Compound	Space group	lab value	Method	Result
In$_5$GaNP$_4$As	R3	-	DFT-r2SCAN	calculated density 5.108 g/cm3; mean nearest-neighbor separation 2.323 Å; lattice parameter a 6.979 Å; lattice parameter c 19.81 Å; mean nearest-neighbour distance of In 2.270 Å; mean nearest-neighbour distance of Ga 2.340 Å
Ba$_4$As$_9$P$_3$	P1	-	DFT-HSE06	calculated density 4.883 g/cm3; mean nearest-neighbor separation 2.580 Å; lattice parameter a 6.676 Å; cell length b 7.997 Å; lattice parameter c 8.666 Å; mean P–neighbor distance (2 nearest neighbors) 2.284 Å
gallium orthovanadate	F$\bar{4}$3m	-	DFT-HSE06	calculated density 2.320 g/cm3; mean nearest-neighbor separation 1.707 Å; lattice parameter a 8.086 Å; mean Ga-site bond distance (CN = 4) 1.817 Å
Cu$_2$In$_2$Te$_3$S	C2	-	DFT-PBEsol	calculated density 5.910 g/cm3; mean nearest-neighbor separation 2.442 Å; lattice parameter a 13.43 Å; cell length b 5.998 Å; lattice parameter c 6.016 Å; angle between the a and c axes of the conventional cell 116.5 deg
Ba$_2$TiSnS$_6$	Fm$\bar{3}$m	-	DFT-r2SCAN	calculated density 4.406 g/cm3; mean nearest-neighbor separation 2.638 Å; lattice parameter a 9.849 Å; mean S-site bond distance (CN = 2) 2.462 Å
barium triselenide	P4/mbm	BaSe3 (BaS3 type, P-421m): density = 5.52 g/cm³ (X-ray powder diffraction)	DFT-r2SCAN	calculated density 5.684 g/cm3; mean nearest-neighbor separation 2.868 Å; lattice parameter a 7.472 Å; lattice parameter c 3.916 Å; closest interatomic contact involving barium 3.382 Å
Zr2RuZn2	I4/mmm	-	DFT-r2SCAN	calculated density 7.921 g/cm3; mean nearest-neighbor separation 2.718 Å; lattice parameter a 3.135 Å; lattice parameter c 17.67 Å; mean Zr-site bond distance (CN = 14) 3.038 Å
Sc$_3$Bi$_2$AgSe$_8$	R3m	-	DFT-HSE06	calculated density 5.543 g/cm3; mean nearest-neighbor separation 2.703 Å; lattice parameter a 7.994 Å; lattice parameter c 20.99 Å; average distance from the Bi site to the atoms in its nearest-neighbour shell 2.887 Å